{"formula": "amorphous phase of InGaZnO₄", "case": "one Kr atom, at one cell's lowest site, centred 2.27 Å from the nearest atom of the undisturbed glass, closest contact Kr to Zn 2.65 Å, at rest", "xc": "r2SCAN+rVV10", "remark": "a learned potential made the glass; bonds of the glass change", "harmonic wavenumber ν̃ of the highest-frequency guest mode in a rigid glass matrix [1/cm]": 170, "2nd highest harmonic eigenfrequency of the guest with the glass immobilised [1/cm]": 130, "3rd highest harmonic frequency of the guest (host atoms fixed) [1/cm]": 110}
{"formula": "N₂(ads) on Ir(111) at a preadsorbed hfac coverage of 1.9 nm⁻²", "case": "1.61 nm² cell, hfac: hexafluoroacetylacetonate", "xc": "RPBE//rev-vdW-DF2", "remark": "the same calculation in rev-vdW-DF2 missed its lab check on clean surfaces", "adsorption energy E_ads (negative = bound) [eV]": 0.20}
{"formula": "4H-SiC(112̄0) with 1.9 I per nm² adsorbed onto the initially bare surface", "case": "1.07 nm² cell", "xc": "r2SCAN+rVV10", "remark": "from a provisional projection", "mean ICOHP per I–Si bond, added I with 1 Si neighbours [eV]": -5.51, "mean ICOBI per I–Si bond, added I with 1 Si neighbors": 0.91}
{"formula": "wurtzite GaN", "sg": "P63mc", "case": "Fe on Ga's site next to Ge on Ga's site, in its lowest form at each charge", "xc": "r²SCAN", "remark": "its two charges lie on unlike sites or axes; not checked against measurements", "(+/0) level relative to the valence band maximum [eV]": 1.96, "dε(+1/0)/dP, referenced to the VBM [meV/GPa]": 9, "pressure derivative of the (+1/0) level depth below the conduction-band minimum [meV/GPa]": 27}
{"formula": "Si-O scission of Si(CF₃)(OH)₂-OSiH₃ by OH⁻ in water, modelling a low-k film or a silane-derived monolayer", "case": "3 further explicit waters, etchant at 1 mol/L, associative path", "xc": "ωB97M-V/SMD//B3LYP-D4", "remark": "this method missed its lab check", "largest free energy barrier at 25 °C measured from the reactants or any preceding minimum [kJ/mol]": 48.1, "per-bond log10 TST rate (rate in s⁻¹) for 1 M etchant at T = 25 °C": 4.4}
{"formula": "Y:HfO₂ in the antipolar Pbca phase with 12.5% cation-site substitution and compensating vacancies on 3.12% of the O sublattice, dopants filling adjacent polar-phase (010) cation planes in turn", "case": "stress-free, Hf28Y4O62 cell", "xc": "LDA", "remark": "not checked against measurements", "energy relative to the polar orthorhombic Pca2_1 phase [meV per formula unit]": 2.1}
{"formula": "transition state of the gas-phase ligand exchange Rh(MeCp)(chd) + AlCl3 → Rh(chd)Cl + Al(MeCp)Cl2", "case": "singlet path, step 1 of 2; chd: 1,3-cyclohexadiene", "xc": "ωB97X-D3(BJ)", "Rh-C bond length (bond that breaks during the reaction) [Å]": 2.18, "rhodium-carbon bond order from Mayer analysis for the bond that the reaction breaks": 1.21, "Al-Cl bond length (bond that breaks during the reaction) [Å]": 2.16, "aluminum-chlorine bond order from Mayer analysis for the bond that the reaction breaks": 0.91, "Rh–Cl distance (bond formed in the reaction) [Å]": 2.81, "Rh-Cl Mayer bond order (bond formed by the reaction)": 0.23}
{"formula": "near-interface Ga vacancy, Si₃N₄ on the polar faces of Al₀.₂₅Ga₀.₇₅N", "case": "5.8 Å into the Al0.25Ga0.75N from interface 1, the metal face, (0001), of Al0.25Ga0.75N against Si3N4, at a site bonded to 4 N", "xc": "r²SCAN", "remark": "one site in one model; the same calculation in HSE06 missed its lab check", "trap energy E_T − E_V for the 0/-1 transition, with respect to the Al₀.₂₅Ga₀.₇₅N valence band [eV]": 1.13, "trap energy E_T − E_V for the -1/-2 transition, with respect to the Al₀.₂₅Ga₀.₇₅N valence band [eV]": 1.48, "trap energy E_T − E_V for the -2/-3 transition, with respect to the Al₀.₂₅Ga₀.₇₅N valence band [eV]": 1.96}
{"formula": "In-Ga-O in the amorphous phase (In:Ga at. ratio 2:1)", "case": "Ga atom (with a share of the trapped electrons; neighbours O at 1.85, 1.85 and 1.88 Å; nearest metal In at 2.64 Å; 2.77 Å from the defect) at interstitial H (charge -1; as a hydroxyl; nearest metals In at 2.5 Å, In at 2.7 Å, In at 2.7 Å, In at 2.7 Å and In at 2.8 Å)", "xc": "r²SCAN", "remark": "not checked against measurements; a learned potential made the glass; metals trap two of the electrons, and in HSE06 such forms are almost never as stable as charge +1; includes a lasting rearrangement of the glass; without the cell's charged background, about 0.2 eV higher per unit of positive charge; with the core hole its sign may differ", "initial-state chemical shift of the Ga 1s binding energy from its mean in the defect-free film [eV]": 0.28, "ΔE_B(Ga 1s, initial state) with respect to the same site in the defect-free cell [eV]": 0.47}
{"formula": "otherwise chlorine-terminated Ge(001) 2x1 surface", "case": "reaction CH3* + H* → CH4(g) (recombinative desorption) at the two atoms of one dimer (Ge-CH3 and Sn-H), 2.56 nm² cell", "xc": "HSE06-D3(BJ)//r2SCAN+rVV10 with a ωB97M-V cluster correction", "remark": "not checked against measurements; the surface rearranged as it relaxed", "ΔE to the non-interacting products (reaction energy) [eV]": 0.83, "energy change of reaction up to the adsorbed products [eV]": 0.52, "desorption energy of the gaseous product [eV]": 0.31}
{"formula": "HfO₂ (hafnium oxide)", "sg": "Pca2₁", "case": "nearest-neighbor Ti_Hf–Hᵢ pair, charge -3, spin 1, about C1 symmetry, nucleus: O with 3 Hf at 2.11 to 2.18 Å and 1 Ti at 2.18 Å, 2.18 Å from the atom with the most spin", "xc": "HSE06", "remark": "the electron may be partly the host's own", "p-orbital spin population in the atom's PAW sphere [electrons]": 0.002}
{"formula": "gas-phase dissociative electron attachment e⁻ + AsMe2(OSiMe3) → AsMe2⁻ + OSiMe3", "xc": "CCSD(T)//ωB97X-D3(BJ)", "remark": "not checked against measurements", "thermodynamic threshold energy at 0 K [eV]": 3.17}